At the G0W0@ωB97X-D3(BJ)//ωB97X-D3(BJ) level, gaseous SbHBr2 (name: dibromohydridoantimony) shows a binding energy of occupied level 1 (counted from the highest, with levels of like energy grouped) of 9.8 eV.
According to G0W0@ωB97X-D3(BJ)//ωB97X-D3(BJ), gaseous IrF3(NH2) (name: amidotrifluoroiridium) (remark: not checked against measurements) has a binding energy of occupied level 1 (counted from the highest, with levels of like energy grouped) of 10.5 eV, a binding energy of occupied level 2 (counted from the highest, with levels of like energy grouped) of 10.8 eV, a binding energy of occupied level 3 (counted from the highest, with levels of like energy grouped) of 11.6 eV, a binding energy of occupied level 4 (counted from the highest, with levels of like energy grouped) of 11.8 eV, a binding energy of occupied level 5 (counted from the highest, with levels of like energy grouped) of 11.9 eV and a binding energy of occupied level 6 (counted from the highest, with levels of like energy grouped) of 13.4 eV.
At the G0W0@ωB97X-D3(BJ)//ωB97X-D3(BJ) level, gaseous MoCl5(NiPr2) (name: pentachloro(diisopropylamido)molybdenum) (remark: not checked against measurements; spin-contaminated) shows a binding energy of occupied level 1 (counted from the highest, with levels of like energy grouped) of 9.0 eV, a binding energy of occupied level 2 (counted from the highest, with levels of like energy grouped) of 10.2 eV, a binding energy of occupied level 3 (counted from the highest, with levels of like energy grouped) of 10.4 eV, a binding energy of occupied level 4 (counted from the highest, with levels of like energy grouped) of 10.4 eV, a binding energy of occupied level 5 (counted from the highest, with levels of like energy grouped) of 10.8 eV and a binding energy of occupied level 6 (counted from the highest, with levels of like energy grouped) of 10.8 eV.
At the G0W0@ωB97X-D3(BJ)//ωB97X-D3(BJ) level, gaseous Mo(C2H4) (name: (ethylene)molybdenum) (remark: not checked against measurements) shows a binding energy of occupied level 1 (counted from the highest, with levels of like energy grouped) of 7.0 eV, a binding energy of occupied level 2 (counted from the highest, with levels of like energy grouped) of 7.2 eV, a binding energy of occupied level 3 (counted from the highest, with levels of like energy grouped) of 7.6 eV, a binding energy of occupied level 4 (counted from the highest, with levels of like energy grouped) of 8.2 eV, a binding energy of occupied level 5 (counted from the highest, with levels of like energy grouped) of 9.6 eV and a binding energy of occupied level 6 (counted from the highest, with levels of like energy grouped) of 12.1 eV.
According to G0W0@ωB97X-D3(BJ)//ωB97X-D3(BJ), gaseous RhF(NH2) (name: amidofluororhodium) (remark: not checked against measurements; a ground state's spin is unsure) has a binding energy of occupied level 1 (counted from the highest, with levels of like energy grouped) of 9.5 eV, a binding energy of occupied level 2 (counted from the highest, with levels of like energy grouped) of 9.5 eV, a binding energy of occupied level 3 (counted from the highest, with levels of like energy grouped) of 9.8 eV, a binding energy of occupied level 4 (counted from the highest, with levels of like energy grouped) of 10.2 eV, a binding energy of occupied level 5 (counted from the highest, with levels of like energy grouped) of 11.1 eV and a binding energy of occupied level 6 (counted from the highest, with levels of like energy grouped) of 11.4 eV.
According to G0W0@ωB97X-D3(BJ)//ωB97X-D3(BJ), gaseous Hf(OMe)4(PMe3) (name: tetramethoxo(trimethylphosphine)hafnium) (remark: not checked against measurements) has a binding energy of occupied level 1 (counted from the highest, with levels of like energy grouped) of 8.9 eV, a binding energy of occupied level 2 (counted from the highest, with levels of like energy grouped) of 9.5 eV, a binding energy of occupied level 3 (counted from the highest, with levels of like energy grouped) of 10.0 eV, a binding energy of occupied level 4 (counted from the highest, with levels of like energy grouped) of 10.5 eV, a binding energy of occupied level 5 (counted from the highest, with levels of like energy grouped) of 10.6 eV and a binding energy of occupied level 6 (counted from the highest, with levels of like energy grouped) of 12.1 eV.
At the G0W0@ωB97X-D3(BJ)//ωB97X-D3(BJ) level, gaseous PCl2(hmds) (name: (bis(trimethylsilyl)amino)dichlorophosphine) shows a binding energy of occupied level 1 (counted from the highest, with levels of like energy grouped) of 9.3 eV, a binding energy of occupied level 2 (counted from the highest, with levels of like energy grouped) of 9.8 eV, a binding energy of occupied level 3 (counted from the highest, with levels of like energy grouped) of 11.0 eV, a binding energy of occupied level 4 (counted from the highest, with levels of like energy grouped) of 11.1 eV, a binding energy of occupied level 5 (counted from the highest, with levels of like energy grouped) of 11.2 eV and a binding energy of occupied level 6 (counted from the highest, with levels of like energy grouped) of 11.6 eV.
According to G0W0@ωB97X-D3(BJ)//ωB97X-D3(BJ), gaseous IrO4 (name: iridium tetroxide) (remark: not checked against measurements) has a binding energy of occupied level 1 (counted from the highest, with levels of like energy grouped) of 10.0 eV, a binding energy of occupied level 2 (counted from the highest, with levels of like energy grouped) of 12.4 eV, a binding energy of occupied level 3 (counted from the highest, with levels of like energy grouped) of 12.7 eV, a binding energy of occupied level 4 (counted from the highest, with levels of like energy grouped) of 13.2 eV, a binding energy of occupied level 5 (counted from the highest, with levels of like energy grouped) of 13.7 eV and a binding energy of occupied level 6 (counted from the highest, with levels of like energy grouped) of 14.0 eV.
According to G0W0@ωB97X-D3(BJ)//ωB97X-D3(BJ), gaseous SiCl2(NEtMe) (name: dichloro(ethylmethylamido)silicon) (remark: not checked against measurements) has a binding energy of occupied level 1 (counted from the highest, with levels of like energy grouped) of 8.0 eV, a binding energy of occupied level 2 (counted from the highest, with levels of like energy grouped) of 9.4 eV, a binding energy of occupied level 3 (counted from the highest, with levels of like energy grouped) of 10.0 eV, a binding energy of occupied level 4 (counted from the highest, with levels of like energy grouped) of 11.6 eV, a binding energy of occupied level 5 (counted from the highest, with levels of like energy grouped) of 11.9 eV and a binding energy of occupied level 6 (counted from the highest, with levels of like energy grouped) of 12.2 eV.
According to G0W0@ωB97X-D3(BJ)//ωB97X-D3(BJ), gaseous ZrCp(OH) (name: (cyclopentadienyl)(hydroxo)zirconium) (remark: not checked against measurements) has a binding energy of occupied level 1 (counted from the highest, with levels of like energy grouped) of 5.8 eV, a binding energy of occupied level 2 (counted from the highest, with levels of like energy grouped) of 6.2 eV, a binding energy of occupied level 3 (counted from the highest, with levels of like energy grouped) of 9.1 eV, a binding energy of occupied level 4 (counted from the highest, with levels of like energy grouped) of 11.3 eV, a binding energy of occupied level 5 (counted from the highest, with levels of like energy grouped) of 13.0 eV and a binding energy of occupied level 6 (counted from the highest, with levels of like energy grouped) of 13.2 eV.
At the G0W0@ωB97X-D3(BJ)//ωB97X-D3(BJ) level, gaseous Ta(CH2Ph)Cl4 (name: (benzyl)tetrachlorotantalum) (remark: not checked against measurements) shows a binding energy of occupied level 1 (counted from the highest, with levels of like energy grouped) of 9.0 eV, a binding energy of occupied level 2 (counted from the highest, with levels of like energy grouped) of 9.7 eV, a binding energy of occupied level 3 (counted from the highest, with levels of like energy grouped) of 10.8 eV, a binding energy of occupied level 4 (counted from the highest, with levels of like energy grouped) of 10.9 eV, a binding energy of occupied level 5 (counted from the highest, with levels of like energy grouped) of 11.1 eV and a binding energy of occupied level 6 (counted from the highest, with levels of like energy grouped) of 11.4 eV.
According to G0W0@ωB97X-D3(BJ)//ωB97X-D3(BJ), gaseous HfH(NMe2)3 (name: tris(dimethylamido)hydridohafnium) (remark: not checked against measurements) has a binding energy of occupied level 1 (counted from the highest, with levels of like energy grouped) of 8.4 eV, a binding energy of occupied level 2 (counted from the highest, with levels of like energy grouped) of 9.6 eV, a binding energy of occupied level 3 (counted from the highest, with levels of like energy grouped) of 11.2 eV, a binding energy of occupied level 4 (counted from the highest, with levels of like energy grouped) of 13.1 eV, a binding energy of occupied level 5 (counted from the highest, with levels of like energy grouped) of 13.8 eV and a binding energy of occupied level 6 (counted from the highest, with levels of like energy grouped) of 15.0 eV.
According to G0W0@ωB97X-D3(BJ)//ωB97X-D3(BJ), gaseous Fe(CO)4(PF3) (name: tetracarbonyl(trifluorophosphine)iron) (remark: not checked against measurements) has a binding energy of occupied level 1 (counted from the highest, with levels of like energy grouped) of 8.4 eV, a binding energy of occupied level 2 (counted from the highest, with levels of like energy grouped) of 8.6 eV, a binding energy of occupied level 3 (counted from the highest, with levels of like energy grouped) of 9.9 eV, a binding energy of occupied level 4 (counted from the highest, with levels of like energy grouped) of 13.1 eV, a binding energy of occupied level 5 (counted from the highest, with levels of like energy grouped) of 14.8 eV and a binding energy of occupied level 6 (counted from the highest, with levels of like energy grouped) of 15.0 eV.
At the G0W0@ωB97X-D3(BJ)//ωB97X-D3(BJ) level, gaseous VF4 (name: vanadium tetrafluoride) (remark: not checked against measurements; a structure keeps a stray imaginary mode) shows a binding energy of occupied level 1 (counted from the highest, with levels of like energy grouped) of 11.2 eV, a binding energy of occupied level 2 (counted from the highest, with levels of like energy grouped) of 15.6 eV, a binding energy of occupied level 3 (counted from the highest, with levels of like energy grouped) of 16.3 eV, a binding energy of occupied level 4 (counted from the highest, with levels of like energy grouped) of 16.8 eV, a binding energy of occupied level 5 (counted from the highest, with levels of like energy grouped) of 17.2 eV and a binding energy of occupied level 6 (counted from the highest, with levels of like energy grouped) of 17.5 eV.
At the G0W0@ωB97X-D3(BJ)//ωB97X-D3(BJ) level, gaseous CdH (name: cadmium monohydride) (remark: not checked against measurements) shows a binding energy of occupied level 1 (counted from the highest, with levels of like energy grouped) of 7.5 eV, a binding energy of occupied level 2 (counted from the highest, with levels of like energy grouped) of 10.5 eV, a binding energy of occupied level 3 (counted from the highest, with levels of like energy grouped) of 11.5 eV and a binding energy of occupied level 4 (counted from the highest, with levels of like energy grouped) of 18.0 eV.
According to G0W0@ωB97X-D3(BJ)//ωB97X-D3(BJ), gaseous InF2 (name: indium difluoride) (remark: not checked against measurements) has a binding energy of occupied level 1 (counted from the highest, with levels of like energy grouped) of 10.1 eV, a binding energy of occupied level 2 (counted from the highest, with levels of like energy grouped) of 13.6 eV, a binding energy of occupied level 3 (counted from the highest, with levels of like energy grouped) of 13.9 eV, a binding energy of occupied level 4 (counted from the highest, with levels of like energy grouped) of 14.5 eV, a binding energy of occupied level 5 (counted from the highest, with levels of like energy grouped) of 15.2 eV and a binding energy of occupied level 6 (counted from the highest, with levels of like energy grouped) of 15.9 eV.
According to G0W0@ωB97X-D3(BJ)//ωB97X-D3(BJ), gaseous BiH3 (name: bismuth trihydride) has a binding energy of occupied level 1 (counted from the highest, with levels of like energy grouped) of 10.0 eV.
According to G0W0@ωB97X-D3(BJ)//ωB97X-D3(BJ), gaseous SnH3(NCO) (name: trihydrido(isocyanato)tin) has a binding energy of occupied level 1 (counted from the highest, with levels of like energy grouped) of 10.9 eV.
At the G0W0@ωB97X-D3(BJ)//ωB97X-D3(BJ) level, gaseous MoOClI (name: chloroiodooxomolybdenum) (remark: not checked against measurements) shows a binding energy of occupied level 1 (counted from the highest, with levels of like energy grouped) of 9.1 eV, a binding energy of occupied level 2 (counted from the highest, with levels of like energy grouped) of 9.9 eV, a binding energy of occupied level 3 (counted from the highest, with levels of like energy grouped) of 10.3 eV, a binding energy of occupied level 4 (counted from the highest, with levels of like energy grouped) of 10.4 eV, a binding energy of occupied level 5 (counted from the highest, with levels of like energy grouped) of 11.2 eV and a binding energy of occupied level 6 (counted from the highest, with levels of like energy grouped) of 11.4 eV.
According to G0W0@ωB97X-D3(BJ)//ωB97X-D3(BJ), gaseous CuCl(PH3) (name: chloro(phosphine)copper) (remark: not checked against measurements) has a binding energy of occupied level 1 (counted from the highest, with levels of like energy grouped) of 9.4 eV, a binding energy of occupied level 2 (counted from the highest, with levels of like energy grouped) of 9.6 eV, a binding energy of occupied level 3 (counted from the highest, with levels of like energy grouped) of 10.5 eV, a binding energy of occupied level 4 (counted from the highest, with levels of like energy grouped) of 11.0 eV, a binding energy of occupied level 5 (counted from the highest, with levels of like energy grouped) of 11.2 eV and a binding energy of occupied level 6 (counted from the highest, with levels of like energy grouped) of 13.7 eV.
According to G0W0@ωB97X-D3(BJ)//ωB97X-D3(BJ), gaseous HfCl3(dmp) (name: trichloro(3-dimethylaminopropyl)hafnium) (remark: not checked against measurements) has a binding energy of occupied level 1 (counted from the highest, with levels of like energy grouped) of 9.4 eV, a binding energy of occupied level 2 (counted from the highest, with levels of like energy grouped) of 10.9 eV, a binding energy of occupied level 3 (counted from the highest, with levels of like energy grouped) of 11.2 eV, a binding energy of occupied level 4 (counted from the highest, with levels of like energy grouped) of 11.5 eV, a binding energy of occupied level 5 (counted from the highest, with levels of like energy grouped) of 11.8 eV and a binding energy of occupied level 6 (counted from the highest, with levels of like energy grouped) of 12.1 eV.
According to G0W0@ωB97X-D3(BJ)//ωB97X-D3(BJ), gaseous CH2Cl2 (name: dichloromethane) has a binding energy of occupied level 1 (counted from the highest, with levels of like energy grouped) of 11.6 eV, a binding energy of occupied level 2 (counted from the highest, with levels of like energy grouped) of 12.3 eV, a binding energy of occupied level 3 (counted from the highest, with levels of like energy grouped) of 15.4 eV, a binding energy of occupied level 4 (counted from the highest, with levels of like energy grouped) of 16.0 eV and a binding energy of occupied level 5 (counted from the highest, with levels of like energy grouped) of 17.1 eV.
According to G0W0@ωB97X-D3(BJ)//ωB97X-D3(BJ), gaseous AsMe3 (name: trimethylarsine) has a binding energy of occupied level 1 (counted from the highest, with levels of like energy grouped) of 8.7 eV, a binding energy of occupied level 2 (counted from the highest, with levels of like energy grouped) of 11.1 eV, a binding energy of occupied level 3 (counted from the highest, with levels of like energy grouped) of 13.9 eV, a binding energy of occupied level 4 (counted from the highest, with levels of like energy grouped) of 14.6 eV, a binding energy of occupied level 5 (counted from the highest, with levels of like energy grouped) of 14.9 eV and a binding energy of occupied level 6 (counted from the highest, with levels of like energy grouped) of 17.6 eV.
According to G0W0@ωB97X-D3(BJ)//ωB97X-D3(BJ), gaseous AlCl2(PH3) (name: dichloro(phosphine)aluminium) (remark: not checked against measurements) has a binding energy of occupied level 1 (counted from the highest, with levels of like energy grouped) of 7.7 eV, a binding energy of occupied level 2 (counted from the highest, with levels of like energy grouped) of 11.1 eV, a binding energy of occupied level 3 (counted from the highest, with levels of like energy grouped) of 11.4 eV, a binding energy of occupied level 4 (counted from the highest, with levels of like energy grouped) of 11.9 eV, a binding energy of occupied level 5 (counted from the highest, with levels of like energy grouped) of 12.7 eV and a binding energy of occupied level 6 (counted from the highest, with levels of like energy grouped) of 12.8 eV.